DFT results

When RbTlSiTe₂S [C2/m] is calculated with r2SCAN + SOC, the spin splitting ΔEVB is 0.00 meV, the valence-band linear Rashba/Dresselhaus spin-splitting coefficient is 0.00 eV Å, the spin-orbit-induced spin splitting in the conduction band is 0.00 meV and the spin-splitting coefficient α for conduction electrons is 0.00 eV Å.

We ran r2SCAN + SOC on NbSeCl [R3m] and found that its spin splitting ΔEVB is 12 meV, its valence-band linear Rashba/Dresselhaus spin-splitting coefficient is 0.19 eV Å and its spin-orbit-induced spin splitting in the conduction band is 48 meV.

We ran r2SCAN + SOC on C₁₀H₁₉N₂O₅P [P-1] and found that its spin splitting ΔEVB is 0.00 meV, its valence-band linear Rashba/Dresselhaus spin-splitting coefficient is 0.00 eV Å, its spin-orbit-induced spin splitting in the conduction band is 0.00 meV and its spin-splitting coefficient α for conduction electrons is 0.00 eV Å.

When Ba₃O₂Cl₂ [C2/m] is calculated with r2SCAN + SOC, the spin splitting ΔEVB is 0.00 meV, the valence-band linear Rashba/Dresselhaus spin-splitting coefficient is 0.00 eV Å, the spin-orbit-induced spin splitting in the conduction band is 0.00 meV and the spin-splitting coefficient α for conduction electrons is 0.00 eV Å.

When Ca4Te2SeS [P2/m] is calculated with r2SCAN + SOC, the spin splitting ΔEVB is 0.00 meV, the valence-band linear Rashba/Dresselhaus spin-splitting coefficient is 0.00 eV Å, the spin-orbit-induced spin splitting in the conduction band is 0.00 meV and the spin-splitting coefficient α for conduction electrons is 0.00 eV Å.

When Ca₂Ta₂O₇ [Cmc2₁] is calculated with r2SCAN + SOC, the spin splitting ΔEVB is 1 meV, the spin-orbit-induced spin splitting in the conduction band is 0.00 meV and the spin-splitting coefficient α for conduction electrons is 0.05 eV Å.

When C₂₀H₁₄I₂N₄O₂ [P-1] is calculated with r2SCAN + SOC, the spin splitting ΔEVB is 0.00 meV, the valence-band linear Rashba/Dresselhaus spin-splitting coefficient is 0.00 eV Å, the spin-orbit-induced spin splitting in the conduction band is 0.00 meV and the spin-splitting coefficient α for conduction electrons is 0.00 eV Å.

When Rb₄H₂ClF [P2/m] is calculated with r2SCAN + SOC, the spin splitting ΔEVB is 0.00 meV, the valence-band linear Rashba/Dresselhaus spin-splitting coefficient is 0.00 eV Å, the spin-orbit-induced spin splitting in the conduction band is 0.00 meV and the spin-splitting coefficient α for conduction electrons is 0.00 eV Å.

When Tl₅GaF₈ [F-43m] is calculated with r2SCAN + SOC, the spin splitting ΔEVB is 12 meV, the spin-orbit-induced spin splitting in the conduction band is 7 meV and the spin-splitting coefficient α for conduction electrons is 0.18 eV Å.

When K₂C₆O₄Br₂·2H₂O [P2₁/c] is calculated with r2SCAN + SOC, the spin splitting ΔEVB is 0.00 meV, the valence-band linear Rashba/Dresselhaus spin-splitting coefficient is 0.00 eV Å, the spin-orbit-induced spin splitting in the conduction band is 0.00 meV and the spin-splitting coefficient α for conduction electrons is 0.00 eV Å.

We ran r2SCAN + SOC on RbGeBr₂Cl [P4/mmm] and found that its spin splitting ΔEVB is 0.00 meV, its valence-band linear Rashba/Dresselhaus spin-splitting coefficient is 0.00 eV Å, its spin-orbit-induced spin splitting in the conduction band is 0.00 meV and its spin-splitting coefficient α for conduction electrons is 0.00 eV Å.

We ran r2SCAN + SOC on SrCaSn(PO4)2 [P21/m] and found that its spin splitting ΔEVB is 0.00 meV, its valence-band linear Rashba/Dresselhaus spin-splitting coefficient is 0.00 eV Å, its spin-orbit-induced spin splitting in the conduction band is 0.00 meV and its spin-splitting coefficient α for conduction electrons is 0.00 eV Å.